We ran r2SCAN+rVV10 on Hf in place of Ga at the 180° domain wall on (21-30) in wurtzite GaN (an IDB* with a kink every 2½ cells, whose step moves those kinks, charge +1, one defect per 87 Å² of wall) (remark: not checked against measurements; uncorrected for its images' field, which can attract the wall) and found that its energy barrier for the domain wall to step through the defect in the easier direction is 0.793 eV, its barrier to the wall stepping through the defect in the less favourable direction is 0.798 eV, its largest overall uphill energy for the domain wall to get past the defect, easier of the two directions is 1.261 eV and its overall DW propagation barrier across the defect site (harder direction) is 1.286 eV.

We ran DFT-PBEsol on an O_i center in sphalerite (ZnS) (minimum-energy geometry along the jump path) (remark: not checked against measurements) and found that its lowest principal value of the force dipole tensor at defect charge q = 0 (positive when it dilates the crystal) is 2.8 eV, its intermediate eigenvalue of the elastic dipole tensor in charge state 0 (positive for lattice expansion) is 3.2 eV and its largest principal value of the elastic dipole tensor in charge state 0 (positive for lattice expansion) is 10.8 eV.

When incoming O atom adsorbed on Mo(110) with 10.7 F per nm² already on the surface (in-plane cell area 1.12 nm²) is calculated with r2SCAN+rVV10//rev-vdW-DF2 (remark: the same calculation in rev-vdW-DF2 missed its lab check on clean surfaces; the layer has a lower arrangement that the search missed), the formation energy with H2O(g) and H2(g) as reference states is -1.75 eV and the ΔE_ads relative to the clean surface (positive = weaker adsorption) is 0.17 eV.

When an O atom (bonded to 1 In and 2 Ga; 3.44 Å from the defect) at an O vacancy holding one H (charge -1; as H on metal; the missing O was bonded to 1 In, 2 Ga and 1 Zn; nearest metals Zn at 1.8 Å, Ga at 2.2 Å, Ga at 2.4 Å, In at 2.5 Å and Ga at 2.9 Å) in amorphous InGaZnO4 is calculated with LAK on r2SCAN geometries (remark: such values missed their lab check; a learned potential made the glass; it may ionize in a larger cell; metals trap two of the electrons, and in HSE06 such forms are almost never as stable as charge +1; includes a lasting rearrangement of the glass), the ¹⁷O quadrupole coupling constant (C_Q) is 3.15 MHz.

We ran scalar-relativistic r2SCAN on the isolated neutral Be–Ga diatomic system (lowest state found, E_int/V_nn, with V_nn the nuclear repulsion energy) (remark: not checked against measurements) and found that its screening function φ(0.1 Å) is 0.490, its screening function φ(0.125 Å) is 0.426, its screening function φ(0.15 Å) is 0.371, its screening function φ(0.2 Å) is 0.282, its screening function φ(0.25 Å) is 0.217 and its screening function φ(0.3 Å) is 0.171.

When the reaction AlH(CH3)2F* + TaF4* → Ta(CH3)F4* + AlH(CH3)F* on Al-terminated Al3Ta(110) is calculated with harmonic transition-state theory on rev-vdW-DF2 (remark: this method missed its lab check on barriers), the log10 of the forward rate constant in site⁻¹ s⁻¹ at 200 °C and unit coverages is -3.9, the log10 of the forward rate constant in site⁻¹ s⁻¹ at 300 °C and unit coverages is -1.5, the log10 of the forward rate constant in site⁻¹ s⁻¹ at 400 °C and unit coverages is 0.3 and the log10 k_b (s⁻¹ per site, unit coverages) at 300 °C is 0.1.

We ran ωB97X-D3(BJ) on gaseous Me2NNH2⁺ (doublet, cation of: 1,1-dimethylhydrazine) and found that its Hirshfeld charge per CH3 group is 0.27 e, its Hirshfeld charge on the N atom not bonded to H is 0.06 e, its q_Hirshfeld(NH2 group) is 0.39 e, its spin population on each CH3 group (Hirshfeld) is 0.07, its Hirshfeld spin density on the nitrogen bearing no hydrogen atoms is 0.48 and its sum of Hirshfeld atomic spin populations over the NH2 group is 0.38.

When the reaction Si-O + H2O → Si-OH + H-O of one molecule with one Si-O bond in hydrogen-free a-SiOC containing 9 at.% carbon (Si42C10O64 cell) (at the bond with the lowest TS energy found) is calculated with PBE0-D3(BJ) on r2SCAN+rVV10 geometries (remark: barely checked against measurements; the glass is a bond-switching model; probably about 0.2 eV too low, to judge by coupled cluster on molecules), the barrier height from the molecule's lowest-energy configuration adjacent to the bond is 0.33 eV.

When an O vacancy near an interface of the HfO2/SiO2/Si(001) stack (0.1 Å into the amorphous HfO2 from interface 2, the first interface of SiO2 with HfO2, at a site bonded to 2 Hf + 1 Si) is calculated with HISS (remark: one site in one model; one charge is only metastable; the glass itself may hold the carrier; the defect moves or rebonds away from this site; includes a wider rearrangement of the stack; not converged with the cell's size; a lower structure may be missing; the same calculation in HSE06 missed its lab check), the E_t − E_v (+2/+1), Si is 2.33 eV.

When an In atom (bonded to 5 O; 3.52 Å from the defect) at an O vacancy (charge +2; the missing O was bonded to 3 In and 1 Zn; nearest metals In at 2.5 Å, In at 2.5 Å, In at 2.6 Å, Zn at 2.7 Å and In at 3.3 Å) in a-In–Ga–Zn–O with cation ratio In:Ga:Zn = 10:1:1 is calculated with DFT (r2SCAN) (remark: not checked against measurements; a learned potential made the glass; without the cell's charged background, about 0.2 eV higher per unit of positive charge; with the core hole its sign may differ), the initial-state In 1s binding energy relative to the average for indium in the defect-free film is -0.11 eV and the defect-induced initial-state shift in the In 1s binding energy of the same atom is -0.07 eV.

When the etch step *ZrF5 + HCl(g) → *ZrF5-Cl + H (on 1 O) (HCl splitting its H-Cl bond) on fluorinated monoclinic ZrO2(-111), with 18.0 F per nm² (simulation cell of 1.33 nm²) is calculated with rev-vdW-DF2//r2SCAN+rVV10 (remark: not checked against measurements; the surface is metastable, as it has a lower form), the energy change on adsorption of the intact reactant (negative if bound) is -0.30 eV.

When the gas-phase conversion of NbF5 to Nb(HCOO)F4 via protonolysis by HCOOH with release of HF is calculated with PW6B95-D3(BJ)//ωB97X-D3(BJ) (remark: the same calculation in ωB97M-V missed its lab check on transition metals' reaction enthalpies), the molar reaction enthalpy Δ_rH at T = 298 K is 10.7 kJ/mol.